When Pt on BO2-ended BaZrO3 at −2% strain, with Ti in its skin, Ru first is calculated with PBEsol, the equivalent oxide thickness (EOT) of the dielectric dead layer is 0.480 Å of SiO₂ and the interfacial separation energy is 3.92 J/m^2.